Simulation summary

compound	symmetry	system	method	result
TiNbO4	Cm	(11-1) surface, ending in O over 2 O and, on the other side, ending in 3 O over Nb	r²SCAN	mean surface energy 0.95 J/m²; mean tensile surface stress averaged over directions -0.6 N/m
hexagonal SrCo2Al9(0001)	P6/mmm	SrCo2Al3-terminated, with 6 Al beneath and, on the other side, terminated by 6 Al, with SrCo2Al3 beneath	r²SCAN	mean surface energy 1.54 J/m²; mean tensile surface stress averaged over directions 1.4 N/m
Sc2CrB6	Pbam	(110) surface, ending in B over ScCrB and, on the other side, ending in ScB over B	r²SCAN	mean surface energy 3.27 J/m²; mean tensile surface stress averaged over directions 1.3 N/m
tetragonal Sr3Cd8Ge4(101)	I4/mmm	Sr-terminated, with Cd and Cd beneath and, on the other side, Cd-terminated, with Cd and Ge beneath	r²SCAN	mean surface energy 0.83 J/m²; mean tensile surface stress averaged over directions 0.6 N/m
Ba3MoO6	C2/m	(11-1) surface, ending in O over BaMoO2 and, on the other side, ending in O over Ba	r²SCAN	mean surface energy 0.57 J/m²; mean tensile surface stress averaged over directions 0.4 N/m
orthorhombic Fe5B6(001)	Cmmm	Fe3B2-terminated, with Fe2B4 beneath and, on the other side, Fe2B4-terminated, with Fe3B2 beneath	r²SCAN	mean surface energy 2.75 J/m²; mean tensile surface stress averaged over directions 1.4 N/m
TiAl3	I4/mmm	(101) surface, ending in half a plane of Al over Al, Al, Al and Ti and, on the other side, ending in half a plane of Al over Al, Ti, Al, Al, Al and Ti	r²SCAN	mean surface energy 1.94 J/m²; mean tensile surface stress averaged over directions 2.1 N/m
Co23B6	Fm-3m	(110) surface, ending in Co over 4 Co and, on the other side, ending in Co9B2 over Co	r²SCAN	mean surface energy 2.64 J/m²; mean tensile surface stress averaged over directions 1.5 N/m
hexagonal Mg3PdAu2Ga3(11-20)	P-62m	terminated by 2 Ga, with PdAu2 beneath and, on the other side, Ga-terminated, with 2 Mg beneath	r²SCAN	mean surface energy 1.10 J/m²; mean tensile surface stress averaged over directions 0.5 N/m
rhombohedral BaGe7P12(10-11)	R-3	Ba-terminated, with Ge beneath and, on the other side, Ge-terminated, with P beneath	r²SCAN	mean surface energy 0.58 J/m²; mean tensile surface stress averaged over directions 0.3 N/m
monoclinic CuBSeS(20-1)	Cc	Se-terminated, with B beneath and, on the other side, CuS-terminated, with B beneath	r²SCAN	mean surface energy 0.31 J/m²; empty surface states below conduction bottom 0.51 eV; mean tensile surface stress averaged over directions 1.5 N/m
SrLaO2(O2)	Cm	(100) surface, ending in O over La and, on the other side, ending in O over O, O and Sr	r²SCAN	mean surface energy 0.84 J/m²; mean tensile surface stress averaged over directions 0.2 N/m
hexagonal Zr6NiBi2(11-20)	P-62m	Zr-terminated, with 2 Zr beneath and, on the other side, terminated by 2 Zr, with NiBi2 beneath	r²SCAN	mean surface energy 1.42 J/m²; mean tensile surface stress averaged over directions 0.4 N/m
monoclinic Cu2CdSiSe2S2(201)	C2	Cu-terminated, with Se beneath and, on the other side, S-terminated, with Si beneath	r²SCAN	mean surface energy 0.48 J/m²; mean tensile surface stress averaged over directions 0.1 N/m
tetragonal Fe2Al3(101)	I4/mmm	Fe-terminated, with Fe beneath and, on the other side, Al-terminated, with Al and Al beneath	r²SCAN	mean surface energy 2.11 J/m²; mean tensile surface stress averaged over directions 1.1 N/m
orthorhombic Sr4AgZn3(001)	Pmm2	Sr-terminated, with Zn, Zn, Sr, Sr and Zn beneath and, on the other side, Sr-terminated, with Ag beneath	r²SCAN	mean surface energy 0.38 J/m²; mean tensile surface stress averaged over directions 0.6 N/m